Computed values

According to HISS, Hf₃Ga₂ (space group P4/mbm) (+1% biaxial strain in the (001) plane) has a volume of 19 Å³ per atom.